{"formula": "Ru₆Pt(112̄0)", "sg": "R3̄m, No. 166", "case": "5.4 Å thin film", "xc": "r2SCAN+SOC", "density of states N(E) averaged over approximately E_F ± 0.2 eV [states/eV per atom]": 1.260}
{"formula": "Sc₂Al₃Ge₂(100)", "sg": "C2/m, No. 12", "case": "4.8 Å thin film", "xc": "HISS", "density of states N(E) averaged over approximately E_F ± 0.2 eV [states/eV per atom]": 0.290}
{"formula": "Mg₄CuZn", "case": "(100)-oriented film, ~13 Å thick, outermost Mg replaced by In", "xc": "HSE06 hybrid DFT", "density of states N(E) averaged over approximately E_F ± 0.2 eV [states/eV per atom]": 0.315}
{"formula": "RuCo₂Ni₂Al₅(010)", "sg": "Amm2, No. 38", "case": "6.0 Å thin film", "xc": "DFT (PBEsol)", "density of states N(E) averaged over approximately E_F ± 0.2 eV [states/eV per atom]": 0.740, "maximum local spin moment [Bohr magnetons]": 0.000}
{"formula": "Zr6PdSe2", "case": "(10-10) film, about 13 Å thick (on the ordered crystal's own axes), with Ti for the outermost Zr", "xc": "HSE06 hybrid DFT", "density of states N(E) averaged over approximately E_F ± 0.2 eV [states/eV per atom]": 0.442, "degree of spin polarisation around E_F [%]": -1.20, "maximum local spin moment [Bohr magnetons]": 1.448}
{"formula": "Y₄Ag₃Zn", "sg": "P4/mmm, No. 123", "xc": "DFT (PBEsol)", "density of states N(E) averaged over approximately E_F ± 0.2 eV [states/eV per atom]": 0.710}
{"formula": "Ba2MgAu", "sg": "R3m", "xc": "SCAN+rVV10", "density of states N(E) averaged over approximately E_F ± 0.2 eV [states/eV per atom]": 0.856, "average Fermi velocity [10⁵ m/s]": 3.653}
{"formula": "SrAu₂P", "sg": "I4̄m2, No. 119", "xc": "DFT (PBEsol)", "density of states N(E) averaged over approximately E_F ± 0.2 eV [states/eV per atom]": 0.476, "average Fermi velocity [10⁵ m/s]": 4.052}
{"formula": "CaRh2GaGe", "sg": "I4mm", "case": "(100) surface, 10.4 Å film", "xc": "WC", "density of states N(E) averaged over approximately E_F ± 0.2 eV [states/eV per atom]": 0.560}
{"formula": "Y₂IrIn(110)", "sg": "P4/mmm, No. 123", "case": "4.9 Å thin film", "xc": "r2SCAN+SOC", "density of states N(E) averaged over approximately E_F ± 0.2 eV [states/eV per atom]": 0.596}
{"formula": "MoP2", "sg": "Cmc21", "xc": "DFT (PBEsol)", "density of states N(E) averaged over approximately E_F ± 0.2 eV [states/eV per atom]": 0.165}
{"formula": "SrAuP", "sg": "P6̄m2, No. 187", "xc": "vdW-DF2", "density of states N(E) averaged over approximately E_F ± 0.2 eV [states/eV per atom]": 0.237, "average Fermi velocity [10⁵ m/s]": 3.903}
{"formula": "Sc2Ta3C4", "sg": "C2/m", "xc": "DFT (PBEsol)", "density of states N(E) averaged over approximately E_F ± 0.2 eV [states/eV per atom]": 0.315, "Hill shear modulus [GPa]": 148.9, "VRH-averaged elastic modulus E [GPa]": 363.5, "Poisson's ratio (Hill)": 0.220, "longitudinal acoustic velocity (polycrystalline average) [km s⁻¹]": 6.436, "aggregate shear-wave velocity V_S [km s⁻¹]": 3.854}
{"formula": "HfNbCN", "sg": "P3m1", "xc": "MS1", "density of states N(E) averaged over approximately E_F ± 0.2 eV [states/eV per atom]": 0.287}
{"formula": "La2Au2Ga", "sg": "P4/mbm", "xc": "HSE06 hybrid DFT", "density of states N(E) averaged over approximately E_F ± 0.2 eV [states/eV per atom]": 0.615}
{"formula": "CaScHf₂N₄(110)", "sg": "Imma, No. 74", "case": "6.9 Å thin film", "xc": "HSE06 hybrid DFT", "density of states N(E) averaged over approximately E_F ± 0.2 eV [states/eV per atom]": 0.191}